clean C54-TiSi₂(001), surface Ti atom (bonded to H and 8 Si; level with the adsorbate-free surface's top heavy atom) beside intact adsorbed SiH3(NiPr2), surface concentration Γ = 0.64 nm⁻² / PBEsol ΔSCF on r2SCAN+rVV10 geometries (remark: its lab check passed, but had no case like this; the thin slab distorts; the surface is metastable, as it has a lower form; a bond of the surface opens) / Ti 2p3/2 core-level shift with respect to the substrate line 0.40 eV
bare anatase TiO2(101), surface Ti atom (bonded to 5 O; 4.5 Å below the adsorbate-free surface's top heavy atom) beside reacted XeF2 (split into Xe (with no bond to the surface) and 2 × F (on Ti)), coverage 0.86 per nm² / HSE06 ΔSCF on r2SCAN+rVV10 geometries (remark: its lab check passed, but had no case like this; other products may be lower; less sure for a transition metal in a compound) / Ti 2p3/2 core-level shift with respect to the substrate line -0.18 eV